Simulation summary

[r2SCAN] Sr2Ir4SnSb3 (strontium iridium tin antimonide) (P-4m2, tetragonal), 121Sb Mössbauer parameters: mean isomer shift δ with respect to InSb = 2.21 mm/s
[r2SCAN] TaMn2FeC (tantalum manganese iron carbide) (P4/mmm, tetragonal): ⟨V_Bader⟩(Ta) = 14.3 Å³, ⟨V_Bader⟩(Mn) = 11.0 Å³, ⟨V_Bader⟩(Fe) = 11.1 Å³, ⟨V_Bader⟩(C) = 8.6 Å³
[r2SCAN] intermetallic CaLa3In12 (P4/mmm, tetragonal): interband ε_2 at 0.5 eV = 57, interband ε_2 at 0.75 eV = 49, interband ε_2 at 1 eV = 51, interband ε_2 at 1.25 eV = 44, interband ε_2 at 1.5 eV = 39, interband ε_2 at 2 eV = 20
[r2SCAN] Ca2MgPt3Ge4 (P-4m2): plasma energy ħω_p = 5.05 eV, r.m.s. Fermi speed = 6.46 ×10⁵ m/s, product of resistivity and mean free path = 13.1 ×10⁻¹⁶ Ω m², lowest plasma frequency ω_p = 4.33 eV, largest principal value of ω_p = 5.37 eV, ρ × λ (best axis) = 11.6 ×10⁻¹⁶ Ω m²
[r2SCAN] Ag3Zn4 (Immm): V/N = 15.3 Å3/atom
[r2SCAN+U] KUSiO5 (C2/c, monoclinic): shortest Si–O bond length = 1.64 Å, shortest U–O bond length = 2.08 Å, shortest K–O bond length = 2.53 Å
[r2SCAN+rVV10 shifted to the HSE06 gap] C12H16Br2N4NiO4 (P21/c, monoclinic): n at 589 nm along the indicatrix axis 13° from the crystallographic c axis = 1.57, refractive index n along [010] at λ = 589 nm = 1.85, principal refractive index at 589 nm (34° from a) = 1.86
[r2SCAN] intermetallic ZnSn4 (I4/mmm, tetragonal): average Bader charge of Zn = 0.00 e, average Bader charge of Sn = 0.00 e